Simulation summary

Formula & Symmetry & System & Functional & Remark & Surface energy [J/m2] \\
\hline
tetragonal NbW8 & I4/mmm & (100) facet, thickness t = 4.8 Å & HSE12 & doubtful: it includes the strain energy of another functional's geometry & 4.93 \\